First-principles data

We ran HISS on interstitial C in monoclinic HfO2 (P21/c) (net spin 1 μB at charge -3 and 0 μB at charge -4, in a metastable form at charge -3) (remark: one charge is never the lowest (negative U); the same atoms are lower as another defect; an unsure charge correction; such values missed their lab check) and found that its photon energy of vertical emission on electron capture at charge -3, if radiative is 0.56 eV and its vertical excitation energy from the defect level to the CBM, initial charge state -4 is 3.29 eV. When the sodium-platinum pair (Na_i–Pt_Si) in Si-I (spin magnetic moments of 0 and 1 μB in charge states +1 and 0, respectively) is calculated with DD-r2SCAN (remark: the spin is unsure; such values missed their lab check), the photon energy of vertical emission on electron capture at charge +1, if radiative is 0.51 eV, the vertical excitation energy from the defect level to the CBM, initial charge state 0 is 0.79 eV, the vertical emission energy for radiative hole capture at charge state 0 is 0.35 eV and the vertical photoionization energy for hole emission from charge state +1 is 0.63 eV.